Simulation summary

Compound  Symmetry  Case  Method  Remark  Result
SrCaSb  I4/mmm  (100) surface, 7.2 Å film  DFT (r2SCAN)  -  E_vac − EF 2.9 eV
IrNb  P4/mmm, #123  (101) facet, film thickness 6.9 Å  HISS  doubtful: it includes the strain energy of another functional's geometry  E_surf 2.8 J m⁻²
NiMo9Si6  C2, #5  neutral Mo vacancy defect (VMo) (6-fold site), 32-site supercell, all Δμ = 0 relative to the elemental phases  DFT-LDA  doubtful: it includes the strain energy of another functional's geometry  formation enthalpy 1.0 eV
AlPtLaSi2  I4mm, #107  (100) facet, film thickness 8.7 Å  r²SCAN+SOC  -  calculated energy gap 0.0 eV
CuYCaTe3  P21/m, #11  -  DFT (r2SCAN)  -  ΔEf -1.4 eV per atom
RuIr  Cm  Au substituting for Ru (site 5 of 5), 1 in 15  MS0  doubtful: it includes the strain energy of another functional's geometry  energy of substitution 1.5 eV
Ti3Sc  Cmcm, #63  (001) facet, film thickness 7.0 Å  DFT (PBEsol)  -  E_surf 1.9 J m⁻²
Ge3Si13  Pmm2  neutral Li interstitial, 32-atom cell, Ge-rich  AM05  doubtful: it includes the strain energy of another functional's geometry  formation enthalpy 0.1 eV
MgPtPd4  Cmmm  (100) surface, 7.8 Å film  DFT (r2SCAN)  -  average nearest-neighbor distance ⟨dNN⟩ 2.701 angstrom; z_max − z_min of the slab's atomic positions 5.883 angstrom; minimum nearest-neighbour distance 2.681 angstrom
Co3Nb  -  (0001)-oriented film, thickness ~14 Å, Ir replacing the outermost Co atoms  DFT (PBEsol)  -  average nearest-neighbor distance ⟨dNN⟩ 2.478 angstrom; out-of-plane distance between the outermost atoms 12.53 angstrom
HfRb2F6  P-3m1, #164  -  DFT (r2SCAN)  -  ΔEf -3.8 eV per atom
TiTa2Sr3O9  P-3m1, #164  neutral Ta vacancy defect (VTa), supercell of 30 atoms  hybrid DFT (HSE06)  -  density of electronic states g(E) within roughly 0.4 eV on either side of the Fermi level 0.253 states/eV per atom